PET-MAD-S 1.6 (machine-learned potential) predicts that W4TeS7 [Pm, monoclinic] (remark: doubtful: it includes the strain energy of another functional's geometry) has a mixing energy relative to WTe2 and WS2 in the Pmn21 structure of -9.133 meV/atom.